Calculations on the (100) surface of Pb2SnSe3 (space group Cmmm) (9.1 Å film) with r²SCAN (remark: doubtful) yield a surface formation energy of 0.22 J/m^2.